First-principles data

A surface Hf atom (bonded to 3 O and 4 F, and to O of the adsorbate; 2.1 Å below the adsorbate-free surface's top heavy atom) beside intact adsorbed CF3COOH on fluorinated m-HfO$_{2}$($\bar{1}$11) at a coverage of 18.3 F atoms nm⁻² (surface coverage 0.76 nm⁻²) was studied in HSE06 ΔSCF on r2SCAN+rVV10 geometries (remark: its lab check passed, but had no case like this; the surface is metastable, as it has a lower form; its calibration, in a metal, may not carry over; a bond of the surface opens; less sure for a transition metal in a compound), where its core-level Hf 4f7/2 binding energy (from the vacuum level of the adsorbate-free surface, calibrated to one measured line) equals 25.02 eV.